Calculated properties

With r2SCAN on HSE06 geometries, we obtain for Cr on Hf's site in HfZrO4 [Pc] (polar orthorhombic phase, Hf and Zr in alternate (001) planes, charge +1, spin 1/2, about C1 symmetry, nucleus: Cr with 6 O at 1.61 to 2.13 Å, part of the defect and with the most spin) (remark: not checked against measurements; may be spin-contaminated) a quadrupole coupling eQVzz/h of ⁵³Cr of -16.1 MHz. Calculations on Cr_La in A-La2O3 (charge -2, spin 5/2, about C1 symmetry, nucleus: Cr with 2 O at 2.03 Å, part of the defect and with the most spin) with HSE (remark: not checked against measurements; this charge is never the stable one; the ground state is unsure) yield a quadrupole coupling eQVzz/h of ⁵³Cr of 31.1 MHz and a field-gradient asymmetry η of 0.58.